{"compound": "WSSe", "system": "isolated sheet, +3.2% in-plane biaxial strain", "method": "GGA-PBEsol", "remark": "doubtful", "IP [eV]": 5.14}